r²SCAN predicts that the (11-20) facet of C40 vanadium disilicide [P6422, no. 181] (5.3 Å slab) has a surface energy of 2.3 J/m2. PBEsol+D3 predicts that a neutral vacancy on the Li sublattice (next to 6 Cl) in Li4Cl3Br [Pm-3m, no. 221] (32 atoms per supercell, pure elements as reference) has a defect formation energy of 5.1 eV. HSE06 gives a neutral N vacancy in ZrNb5N6 [R32] (48-atom cell) a density of states within about 0.4 eV of the Fermi level of 0.238 states/eV per atom. SevenNet-l3i5+D3(BJ) (machine-learned potential) gives a neutral F interstitial in YScGa2N4 [P2/m] (32-atom cell, from the pure elements) a defect formation energy of -1.4 eV. HSE06 gives the (10-10) facet of Sn4CuAuNi2 [P-3m1, no. 164] (7.0 Å slab) a work function of 4.1 eV. PBEsol predicts that a neutral Sr interstitial in Sr8PtBi5 [I-4] (28-atom cell, from the pure elements) has a defect formation energy of -0.1 eV. HSE06 predicts that a neutral O interstitial in CaV4O8 [P1] (26-atom cell) has a density of states within about 0.4 eV of the Fermi level of 0.014 states/eV per atom, a net spin moment of the cell of 10 μB and a largest spin moment on one atom of 1.479 μB. PBEsol predicts that the (110) facet of IrMoZrHf [F-43m, no. 216] (9.2 Å slab) has a work function of 4.4 eV.